Computed values

| Crystal | Symmetry | Theory | Net magnetic moment [μB per atom] |
|---|---|---|---|
| TiTe2O6 | P21/c | r²SCAN | 0.00 |